{"formula": "Bi4S4I3Cl", "sg": "P3m1", "xc": "HSEsol", "remark": "doubtful: it includes the strain energy of another functional's geometry", "energy of mixing from BiSCl and BiSI in the P3m1 structure [meV/atom]": 0.308}